Calculated properties

Ti1 W1 (No. 221) / GGA-PBE (remark: doubtful: it includes the strain energy of another functional's geometry) / ΔE<sub>mix</sub> vs. Im-3m W and Im-3m Ti: 37.90 meV atom⁻¹